{"formula": "Mo5Ag4O17", "sg": "P-1", "case": "temperature: 100", "xc": "Boltzmann equation in r²SCAN", "average relative linewidth ⟨Γ/ω⟩ at 100 K from the r2SCAN phonon Boltzmann equation [%]": 2.64, "proportion of κ_L due to wave-like phonon tunnelling at 100 K (Boltzmann equation, r2SCAN) [%]": 28.24}